PBEsol+U run on Ag1 Cr1 S1 Se1 in #160, at p = 6 GPa finished: net moment = 0.75 μB per atom
DFT-PBEsol run on Mn1 Ni1 Rh1 Sn1 in #216 finished: net moment = 1.06 μB per atom [experiment: Mn1 Ni1 Rh1 Sn1 (L2_1 Heusler, Fm-3m): saturation moment per atom 1.01 μB]
DFT-PBEsol run on Fe3GaC in Pm-3m finished: net moment = 0.62 μB per atom
DFT (LDA) run on Rb2VPAs in Immm, at 4.5 GPa finished: net moment = 0.40 μB per atom
DFT (LDA) run on MgMn2Se3 in Cmcm, +3% biaxial strain in the (001) plane finished: net moment = 0.00 μB per atom
r2SCAN+rVV10 run on Fe2 Sn1 in #65 finished: net moment = 0.00 μB per atom
DFT-HSE06 run on Ca3VO4 in Pm-3m finished: net moment = 0.00 μB per atom
DFT-PBE run on Ge7 Ni16 Ta6 in #225 finished: net moment = 0.00 μB per atom
DFT-PBEsol run on Ag6 Mo1 in #225, uniaxially strained by -0.5% along [111] finished: net moment = 0.58 μB per atom
rev-vdW-DF2 run on Mo1 Re1 S4 in #187 finished: net moment = 0.06 μB per atom
DFT-r2SCAN run on Mn2 O9 Ru2 Sr1 in #63 finished: net moment = 0.95 μB per atom
DFT-r2SCAN run on Na1 Ni2 O4 Sb1 in #129 finished: net moment = 0.38 μB per atom
DFT-r2SCAN run on Fe1 O6 Sr2 V1 in #123, at p = 16 GPa finished: net moment = 0.33 μB per atom
DFT (LDA) run on O3-NaVS2 in #166 finished: net moment = 0.50 μB per atom
DFT-PBE run on Fe1 O6 Pb2 Ta1 in #25 (remark: not the ground state) finished: net moment = 0.44 μB per atom
WC run on Se2 Te2 V1 Zr1, two-dimensional crystal finished: net moment = 0.22 μB per atom